First-principles data

* β-silicon nitride, substitutional rhenium impurity at the silicon site (Re_{Si}), most stable geometry for each charge state: hybrid DFT (HSE06) (remark: the supercell may bias an open shell's anisotropy; not checked against measurements) lowest principal value of the elastic dipole (positive if it expands the crystal) (charge +1, Fermi level at the valence band top) 4.6 eV, middle principal value of the elastic dipole (positive if it expands the crystal) (charge +1, Fermi level at the valence band top) 14.6 eV, highest principal value of the elastic dipole (positive if it expands the crystal) (charge +1, Fermi level at the valence band top) 15.0 eV